| Formula | Method | Remark | Relative energy of substitutional Hf, referenced to the most stable Hf state there [eV] | Energy of the Hf_Ir–v_Ir pair above the most favourable Hf configuration there [eV] |
|---|---|---|---|---|
| Hf lattice diffusion in face-centred cubic Ir | GGA-PBEsol | the same calculation in r2SCAN missed its lab check | 0.00 | 1.75 |